{"formula": "Sc2ZrPd", "sg": "P4/mmm, #123", "case": "(1 1 0)-oriented surface, 11.6 Å thick", "xc": "hybrid DFT (HSE06)", "remark": "doubtful: it includes the strain energy of another functional's geometry", "surface energy [J/m²]": 1.31}